DFT results

Formula & Symmetry & Case & Method & Remark & Result \\
\hline
chalcopyrite AgGaSe$_{2}$ & - & Se-on-Ga antisite & r2SCAN+rVV10 with HSE06 band edges & - & zero-phonon transition energy for hole capture by the q = -1 defect 0.74 eV; relaxation energy E$_{rel}$ (hole capture, initial charge -1) 0.19 eV; average phonon energy for hole capture in charge state -1 17 meV; classical nonradiative hole-trapping barrier (defect charge -1 before capture) 0.41 eV; luminescence band maximum for radiative capture of a hole by the defect with charge -1 0.55 eV; emission bandwidth at 300 K for hole capture by a center of charge -1 0.24 eV \\
BPS4 & I222 & - & r2SCAN+rVV10 & - & closest B–S contact distance 1.94 Å; closest P–S contact distance 2.05 Å \\
W2Rh3Zn & P4/mmm & (100) surface, ending in W2Zn over 3 Rh & DFT-r2SCAN & - & work function 4.15 eV \\
Ag2Cu2TeO6 & C2/m & (001) surface, ending in half a plane of Ag over 2 O & DFT-r2SCAN & - & calculated surface gap 0.99 eV \\
NiGa$_{2}$O$_{4}$ & Imma & - & r2SCAN+U & - & E_above_hull 6 meV/atom; ρ 6.16 g/cm³ \\
Y$_{2}$Sc$_{2}$O & P4/mmm & (110) surface plane, half a layer of Sc$_{2}$O termination above 2 Y & DFT-r2SCAN & - & shift of the outer Sc atoms toward the vacuum, relative to the slab midplane -0.05 Å; shift of the outer O atoms toward the vacuum, relative to the slab midplane -0.25 Å \\
rhombohedral LaGaO3 & R-3c & Ga vacancy & r2SCAN with HSE06 band edges & further charges may be stable & emission linewidth at 300 K for electron capture by the -2 charge state 0.62 eV \\
Hf$_{2}$TiS$_{6}$ & C2/m & H at an interstitial site & DFT-HSE06 & further charges may be stable & (+/0) level relative to the valence band maximum 1.07 eV; (+/0) level's depth below the conduction band minimum 0.24 eV \\
FeNbO$_{4}$ & C2/m & (100) surface plane, O termination above Nb & r2SCAN+U & - & sphere-integrated magnetic moment of the topmost iron atoms 3.75 μB \\
pyrope garnet Mg$_{3}$Al$_{2}$Si$_{3}$O$_{12}$ & - & Si monovacancy, growth conditions most conducive to defect formation & r2SCAN with HSE06 band edges & further charges may be stable & E$_{form}$ at the VBM (q = +2) 2.11 eV; E$_{form}$ at the VBM (q = +1) 3.98 eV; E$_{form}$ at the VBM (q = 0) 6.46 eV; E$_{form}$ at the VBM (q = -1) 9.76 eV; E$_{form}$ at the VBM (q = -2) 12.68 eV; E$_{form}$ at the VBM (q = -3) 15.92 eV \\
stannite-type CuZn$_{2}$InS$_{4}$ & - & Mg substituting for In & r2SCAN with HSE06 band edges & further charges may be stable & number of unpaired electrons in the 0 charge state 1; number of unpaired electrons in the -1 charge state 0.00 \\
LiAg$_{2}$PS$_{4}$ & I-42m & Cl substituting for S & DFT-HSE06 & further charges may be stable & (+/-) level relative to the valence band maximum 1.18 eV; (+/-) level's depth below the conduction band minimum 1.58 eV \\
BaPt2P3 & P21/c & - & DFT-r2SCAN & - & average volume per atom 22.6 Å³ per atom \\
La2ZnPdO6 & P21/c & Mg on La's site & DFT-HSE06 & - & (+/-) level relative to the valence band maximum 0.39 eV; (+/-) level's depth below the conduction band minimum 2.55 eV \\
TlBiTe$_{2}$ & R-3m & Tl-on-Bi antisite, growth conditions most conducive to defect formation & r2SCAN+rVV10 with HSE06 band edges & further charges may be stable & energy of defect formation with the Fermi level at the gap centre 0.06 eV \\
ZrSiO4 & - & Fe migration by the interstitial mechanism, zircon-type, charge 0, unpaired electrons: 2 & RPA+ on HSE06's orbitals & this method missed its lab check & diffusion barrier along [0 0 1] 0.42 eV \\